Calculated properties

Q: What does r²SCAN give for potassium calcium carbonate fluoride (space group No. 187)?
A: The Frohlich constant for electrons is 4.05, the electron polaron binding energy is 201 meV, the polaron mass for electrons is 1.6 m_0, the hole Fröhlich parameter αh is 7.40 and the effective longitudinal optical phonon frequency is 47 meV.

Q: What does r²SCAN give for verneite (Na2Ca3Al2F14)?
A: The Frohlich constant for electrons is 4.91, the electron polaron binding energy is 256 meV, the polaron mass for electrons is 2.2 m_0, the hole Fröhlich parameter αh is 33.4 and the effective longitudinal optical phonon frequency is 49 meV.